We ran r²SCAN on the As_Si-F_C associate in 4H-carborundum (4H polytype, charge 0, C1 symmetry, atom: the defect's F, with 2 Si as neighbours) and found that its bond angle Si-F-Si is 162 degrees.